DFT results

| formula | space group | method | elastic tensor component C44 [GPa] | Poisson's ratio from the Hill-averaged bulk and shear moduli | longitudinal sound speed in the polycrystalline material [km/s] | transverse elastic wave velocity in the polycrystal [km/s] | θ_D from elastic constants [K] |
|---|---|---|---|---|---|---|---|
| calcium nickel fluoride CaNiF6 | R-3 | PET-OMAD-S (machine-learned potential) | 33.48 | 0.183 | 3.546 | 2.209 | 308.3 |